1. monolayer GaSe-type AlS on a polar monolayer of α-In2Se3-type Ga2S3, 1×1 on 1×1 cells, the polar layer strained to fit, as the polar layer's dipole switches from away from GaSe-type AlS to toward it: rev-vdW-DF2 with spin-orbit coupling (remark: not checked against measurements) change in the conduction band offset (GaSe-type AlS's edge minus the polar layer's) -1.466 eV, change in the mean electrostatic potential at GaSe-type AlS's atoms relative to the polar layer's 1.384 V